First-principles data

Zr$_2$VB$_4$ in Immm, orthorhombic by PET-OMAD-S (machine-learned potential) (remark: without LO-TO splitting) → ω$_{max}$(Γ) 898 cm^-1
NiIn$_4$ in Pm-3m, cubic by PET-OMat-S (machine-learned potential) → bulk modulus K 49 GPa
Li$_3$PTeSe$_3$ in Cm, monoclinic by M08-SO → calculated minimum direct energy gap 4.591 eV
Fe$_2$Pt$_3$ in I4/mmm, tetragonal by r²SCAN → heat of formation -0.32 eV per atom
Pd$_2$CuSn$_2$ in P-3m1, trigonal, in the Pd$_2$AgSn$_2$ lattice by LDA → DOS within ~0.2 eV of E$_F$ 0.298 states/eV per atom
InWN$_3$ in P2$_1$/m, monoclinic by HSE06 → calculated band gap 2.05 eV
Cs$_4$ZnP$_2$ in R-3m, rhombohedral, +0.8% (0001) biaxial strain by GGA-PBEsol → volume per atom 41.5 Å^3/atom
SrFeIrSe$_6$ in P312, trigonal by r²SCAN (remark: doubtful) → lowest zone-center optical phonon frequency (negative if imaginary) -38.70 cm^-1
AgCuAl$_2$ in Pmm2, orthorhombic by r²SCAN → calculated band gap 0.00 eV
MgB$_2$SeS$_3$ in Cm, monoclinic, (100) in-plane biaxial strain of +2.25%, no out-of-plane cell relaxation by GGA-PBEsol (remark: without LO-TO splitting) → ω$_{max}$(Γ) 757 cm^-1
Ca3PCl3 in Pm-3m by LDA → heat of formation -2.22 eV per atom
WRu$_3$In$_2$ in P4/mmm, tetragonal by PET-OMat-S (machine-learned potential) → bulk modulus K 184 GPa
KNaYScSe4 in P2/m by r²SCAN+D3(BJ) (remark: doubtful) → conduction-band effective mass 0.69 m_0
Ga$_5$NPAs$_3$ in Cm, monoclinic by r²SCAN+D3(BJ)-ATM → volume per atom 19.3 Å^3/atom
cadmium indium sulfide (CdIn$_2$S$_4$) in I-42m, tetragonal by HSE06 → calculated minimum direct energy gap 2.404 eV [observed: CdIn2S4 (spinel, Fd-3m): smallest direct gap = 2.62 eV (300 K, allowed transition, optical)]
GeCO$_2$Cl in C2/m, monoclinic, in the PbCO$_2$Cl lattice by TPSSh → calculated minimum direct energy gap 3.417 eV
Si$_4$C$_3$Ge in Pmm2, orthorhombic, pressurized to 12 GPa by GGA-PBEsol → volume per atom 11.5 Å^3/atom
LaPtZn in P-6m2, hexagonal by WC → DOS within ~0.2 eV of E$_F$ 0.626 states/eV per atom, mean magnitude of the group velocity on the Fermi surface 4.808 10⁵ m/s
InAgLi₂Cl₆ in R3 by MACE-MPA-0 (machine-learned potential) → G$_{Hill}$ 7.23 GPa, isotropic Young's modulus in the Voigt–Reuss–Hill (VRH) scheme 19.85 GPa, elastic constant C$_{11}$ 39.07 GPa, elastic constant C$_{12}$ 20.38 GPa, elastic constant C$_{13}$ 17.73 GPa, elastic constant C$_{33}$ 44.41 GPa
K$_2$SCl$_6$ in C2/m, monoclinic by PET-MAD-S 1.6 (machine-learned potential) → volume per atom 25.5 Å^3/atom
HfZr$_2$Se$_3$Te$_3$ in Cm, monoclinic by GGA-PBEsol (remark: doubtful: it includes the strain energy of another functional's geometry) → heat of formation -1.09 eV per atom
NaInGa$_2$S$_4$ in I4/m, tetragonal by PET-OMat-S (machine-learned potential) → G$_{Hill}$ 9.70 GPa, isotropic Young's modulus in the Voigt–Reuss–Hill (VRH) scheme 26.10 GPa, frequency of the highest optical mode at Γ in the computed cell 362.1 cm^-1, ν$_H$ 0.345
strontium hexafluoroplumbate (SrPbF$_6$) in R-3, rhombohedral, in the SrSnF$_6$ lattice by GGA-PBEsol → lowest zone-center optical phonon frequency (negative if imaginary) 47.92 cm^-1
CsBrF2 in R-3m by PET-MAD-S 1.6 (machine-learned potential) (remark: without LO-TO splitting) → ω$_{max}$(Γ) 456 cm^-1